Calculated properties

Compound & Symmetry & System & Theory & Remark & Result \\
\hline
gaseous dmae & - & name: 2-dimethylaminoethoxyl radical & ωB97M-V//ωB97X-D3(BJ) & not checked against measurements & first vertical ionization energy 8.23 eV; first adiabatic ionization energy (cation relaxes to a rearranged structure) 4.84 eV; VEA 1.51 eV; negative-ion vertical detachment energy 1.97 eV \\
GaP (gallium phosphide) & - & Ga-site C (C$_{\mathrm{Ga}}$), off-centre C configuration, q = -1, n$_{def}$ = 1 × 10^20 cm^-3, phonon–electron scattering omitted & r2SCAN + T-matrix and Boltzmann transport & this method missed its lab check on dopants that give free carriers; the defect's scattering is probably a little low & phonon thermal conductivity at 300 K with defect-induced force-constant changes but no mass difference 42.0 W/m-K \\
N$_{2}$H$_{4}$ adsorbed on the Ir(111) surface & - & - & optB88-vdW//rev-vdW-DF2 & the same calculation in rev-vdW-DF2 missed its lab check & chemisorption or physisorption energy (negative if bound) -1.65 eV; reaction energy of formation from gaseous NH$_{3}$ and gaseous H$_{2}$ 0.24 eV \\
Si & Fd-3m & Ga on Si's site at the Frank partial of interstitial type, Burgers vector 1/3⟨111⟩, line along ⟨110⟩, fault plane (111), core structure: 5/7 ring, with every atom fourfold, one defect per 15.4 Å of line & r2SCAN & this method missed its lab check & E$_{b}$ to the dislocation (q = -1, E$_{b}$ > 0 attractive) 0.48 eV \\
clean (0001)-oriented α-Al$_{2}$O$_{3}$ surface & - & O atom (in C2H3O2; bonded to C, and to Al of the surface) of reacted acetic acid (split into C2H3O2 (on Al) and H (on O)), at a coverage of 0.73/nm² & r2SCAN ΔSCF on r2SCAN+rVV10 geometries & not checked against measurements; other products may be lower & O 1s core-electron binding energy shift (ΔCEBE) relative to O bound to C in an isolated AcOH molecule -0.60 eV; O 1s CLS in the initial-state approximation, relative to O bonded to C in isolated AcOH molecules 0.55 eV; final-state effect on the O 1s core-electron binding energy shift from O bonded to C in gaseous AcOH -1.15 eV \\
anatase modification of TiO$_{2}$ & - & I41/amd film in (001) orientation, strained 0% along both in-plane directions & r2SCAN+rVV10 & not checked against measurements & average Ti bond length 1.945 Å; shortest nearest-neighbour bond length at Ti sites 1.929 Å; Ti effective coordination number 6; maximum displacement d$_{max}$ of Ti from its ideal site 0.00 Å; maximum displacement d$_{max}$ of O from its ideal site 0.00 Å \\
(Ca, Ta) co-doped layered hexagonal AlN with 25% Ca and 12.5% Ta on the cation sites, layers held flat & - & stress-free, Al$_{30}$Ca$_{12}$Ta$_{6}$N$_{48}$ SQS supercell, one configuration & HSE06 on r2SCAN+rVV10 geometries & this method missed its lab check & calculated band gap E$_{g}$ (counting any defect levels) 1.96 eV \\
gas-phase dissociation GeH2Ph → GeHPh + H & - & - & CCSD(T)//ωB97X-D3(BJ) & not checked against measurements & bond dissociation energy (BDE) at 0 K 2.29 eV \\
amorphous SiO2 with 4.1 OH per nm² & - & reaction O-[C3H9Si]* + AlMe2(OiPr) → O-AlMe(OiPr)* + [C3H9Si]Me (AlMe2(OiPr) = isopropoxodimethylaluminium) at a full inhibitor layer of (dimethylamino)trimethylsilane (bound by SiMe3(NMe2) + H* → SiC3H9* + C2H7N; 2.8 per nm²), less one molecule per cell,, 1.45 nm² cell, gas at 10 Pa & transition-state theory on rev-vdW-DF2//r2SCAN+rVV10 & not checked against measurements; one patch of a glass that a learned potential made; the slab has a lower form; with estimated vibrations & log10 k$_{fwd}$ (k$_{fwd}$ in s⁻¹, adsorbed reactant) at 250 °C -3.6 \\
glassy CaMgSi$_{2}$O$_{6}$ & - & reaction Si-O + H2O → Si-OH + H-O of one molecule with one Si-O bond, attack on the Si of an SiO5 unit at one 1.7 Å bond chosen for a low saddle point, leaving O shared by 2 Si with a bridging angle of 126° & r2SCAN+rVV10 & a learned potential made the glass; other bonds change too & ZPVE contribution to the reactant-complex energy (w.r.t. the infinitely separated molecule and glass) 0.13 eV; ZPE(TS) − ZPE(free gas) − ZPE(empty glass) 0.04 eV; ZPVE contribution to the reaction energy ΔE$_{r}$ (w.r.t. the gas-phase reactant and guest-free glass) 0.13 eV \\
H transfer from adsorbed HCOOH to adsorbed acac, giving Hacac* + HCOO*, on Co(0001) & - & Hacac: acetylacetone (enol), acac: acetylacetonate & harmonic transition-state theory on optB88-vdW//rev-vdW-DF2 & the same calculation in rev-vdW-DF2 missed its lab check on barriers & lg(k$_{f}$/s⁻¹) at 200 °C, site-normalised, unit coverages 7.9; lg(k$_{f}$/s⁻¹) at 300 °C, site-normalised, unit coverages 8.6; lg(k$_{f}$/s⁻¹) at 400 °C, site-normalised, unit coverages 9.2; log10 k$_{b}$ (s⁻¹ per site, unit coverages) at 300 °C 7.6 \\
CHNC(CH$_{3}$)NC on the mixed aluminum/cobalt-terminated CoAl (110) surface & - & - & optB88-vdW//rev-vdW-DF2 & the same calculation in rev-vdW-DF2 missed its lab check & formation energy (gas-phase references: CH$_{4}$, NH$_{3}$, H$_{2}$) 4.73 eV \\